When the (10-10) facet of Zr3Au3Cu2 in P-62m (film thickness 17.8 Å) is calculated with r2SCAN+D3(BJ)-ATM, the vacuum work function is 4.44 eV.
When the (100) facet of TaNiP in Pnma (film thickness 6.0 Å) is calculated with r2SCAN+rVV10, the vacuum work function is 5.03 eV.